DFT results

According to ωB97X-D3(BJ), gaseous Cr(C2H4)(CO)4⁺ (quartet, cation of: tetracarbonyl(ethylene)chromium) (remark: a ground state's spin is unsure) has a center-to-ligand d_min(Cr–C) of 2.032 angstrom, a longest Cr–C distance from the central atom to a ligand of 2.543 angstrom, a minimum C-Cr-C angle of 89 deg, a maximum C-Cr-C angle of 168 deg, a smallest C-Cr-C2H4 angle of 96 degrees and a largest C-Cr-C2H4 angle of 102 degrees.